Formula, Symmetry, Theory, Theoretical band-gap energy [eV]
Pb3SnS4, C2/m, HISS, 0.6